Calculated properties

According to hybrid DFT (HSE06), a P-on-C substitution in cubic TiNb3CN3 (Pm-3m) (1 out of 4) has a mean density of states in a window of roughly ±0.4 eV centred on EF of 0.324 states/eV per atom.
At the SCAN+rVV10 level, a Mo-on-Mn substitution (site 1 of 2) in tetragonal MgMn5O8 (I-4m2) (1 out of 10) (remark: not the ground state) shows a substitution energy of 2.5 eV.
At the r2SCAN+rVV10 level, the (100) surface of BeCdSn2As4 (I-4) (14.5 Å film) (remark: doubtful: it includes the strain energy of another functional's geometry) shows a surface energy per unit area of 0.9 J/m².
According to TASK, tetragonal TiCo3 (I4/mmm) (remark: doubtful) has a net spin moment of 0.9 Bohr magnetons per atom.